First-principles data

With r2SCAN+rVV10, we obtain for TlAgZrCl6 (P-31c) a conduction-band effective mass of 1.90 mₑ.
With r2SCAN, we obtain for half-Heusler GaPtTa a conduction-band effective mass of 0.25 mₑ.
With r2SCAN+rVV10, we obtain for MoO2(HPO4)·H2O (P2_1/m) a conduction-band effective mass of 2.90 mₑ.
With r2SCAN+rVV10, we obtain for C11H14BCoF4 (Cc) a conduction-band effective mass of 1.70 mₑ.
Calculations on C3N7O3Rb (Pca2_1) with r2SCAN yield a conduction-band effective mass of 12.00 mₑ.
Calculations on Ba3CdO8Ti2 (P-3m1) with r2SCAN yield a conduction-band effective mass of 0.69 mₑ.
With r2SCAN, we obtain for F5Fr2Sc (P4/mmm) a conduction-band effective mass of 0.55 mₑ.
Calculations on MgInGaSe4 (I-4) with r2SCAN+rVV10 yield a conduction-band effective mass of 0.22 mₑ.
Calculations on Ce2Cs2PaSe6 (C2/m) with r2SCAN+rVV10 yield a conduction-band effective mass of 31.00 mₑ.
With r2SCAN+rVV10, we obtain for Rb3TbTe6Y2 (C2/m) a conduction-band effective mass of 0.50 mₑ.
With r2SCAN+U, we obtain for Li2NiO4Sn (I-4m2) a conduction-band effective mass of 0.44 mₑ.
Calculations on RbTlO2 (R-3m) with r2SCAN yield a conduction-band effective mass of 0.32 mₑ.
Calculations on C18H17BrOTi (P-1) with r2SCAN+rVV10 yield a conduction-band effective mass of 14.00 mₑ.
With r2SCAN+U, we obtain for AgCrF4 (Cmmm) a conduction-band effective mass of 1.30 mₑ.
With r2SCAN, we obtain for AgNa4O8Tl3 (C2/m) a conduction-band effective mass of 2.00 mₑ.
With r2SCAN+rVV10, we obtain for PaS8Tl3Tm3 (R-3m) a conduction-band effective mass of 1.70 mₑ.
Calculations on Cs2RbHfOF5 (I4mm) with r2SCAN yield a conduction-band effective mass of 0.48 mₑ.
With r2SCAN, we obtain for Na2CoSe2 (Ibam) a conduction-band effective mass of 5.80 mₑ.
With r2SCAN+rVV10, we obtain for C22H16N2O12 (P-1) a conduction-band effective mass of 3.00 mₑ.
With r2SCAN+rVV10, we obtain for GaPSe4 (P2_1/c) a conduction-band effective mass of 1.00 mₑ.
Calculations on Li8CoN3 (C2/m) with r2SCAN yield a conduction-band effective mass of 0.27 mₑ.
With r2SCAN, we obtain for CrCuS4Zr (P2/m) a conduction-band effective mass of 0.40 mₑ.
With r2SCAN+rVV10, we obtain for Pd2S3 (Pmmn) a conduction-band effective mass of 1.20 mₑ.
With r2SCAN, we obtain for As2HgO8Zr (C2/m) a conduction-band effective mass of 0.67 mₑ.
Calculations on Cs2I6KV (C2/m) with r2SCAN+U+rVV10 yield a conduction-band effective mass of 8.50 mₑ.
With r2SCAN, we obtain for CsCu3O2 (P-3m1) a conduction-band effective mass of 1.30 mₑ.
With r2SCAN+rVV10, we obtain for Tl2PuSbTe4 (P2/m) a conduction-band effective mass of 5.10 mₑ.
Calculations on IrMgO6Pt (P-31c) with r2SCAN yield a conduction-band effective mass of 6.40 mₑ.
Calculations on As3Ba3In (Cmce) with r2SCAN+rVV10 yield a conduction-band effective mass of 0.59 mₑ.
With r2SCAN+rVV10, we obtain for Ca5MgSe6 (C2/m) a conduction-band effective mass of 0.41 mₑ.
With r2SCAN+rVV10, we obtain for As3Ba3Ga (Pnma) a conduction-band effective mass of 0.43 mₑ.
Calculations on FeO6PdTe (P4_2nm) with r2SCAN+U yield a conduction-band effective mass of 1.60 mₑ.